formation of [Ge(C₄H₄O₆)(OH)₃(H₂O)]⁻ and H₂O from [Ge(OH)₅]⁻ and C₄H₆O₆ in aqueous media, ligand, in any protonation state: L-tartrate by LC-ωPBE-D3(BJ)/SMD//B3LYP-D4 with no outer waters (remark: not checked against measurements, and ωB97M-V/SMD's mean absolute error on binding constants is 8.1 log units) -> decadic logarithm of K_eq at 25 °C 9.1
the aqueous equilibrium [Ge(OH)4] + H4SiO4 ⇌ [Ge(H3SiO4)(OH)3] + H2O, ligand, in any protonation state: silicate by PBE0-D3(BJ)/SMD//B3LYP-D4 with 12 explicit outer waters (remark: not checked against measurements, and ωB97M-V/SMD's mean absolute error on binding constants is 1.8 log units) -> decadic logarithm of K_eq at 25 °C 0.9